Simulation summary

G0W0 from r2SCAN run on β-NaFeO2-type MgSiN2 finished: calculated minimum direct G0W0 band gap without excitonic effects = 6.77 eV
r²SCAN run on YNi2B2C in I4/mmm, no. 139 finished: root-mean-square band velocity at E_F = 3.94 10⁵ m/s, plasma frequency for light polarized along a = 4.91 eV, b-axis plasma frequency = 4.91 eV, ħω_p,c = 4.35 eV
r²SCAN run on Pa2MgIr2 in P4/mbm, no. 127 finished: bulk elastic modulus = 148 GPa
PBEsol, for the best-conducting or the mean polarisation run on Li6Sr5 in Cmmm, no. 65, wavelength: 555, thickness: 10 finished: E_pl of the lowest plasmon mode (best-conducting or average polarization) = 5.85 eV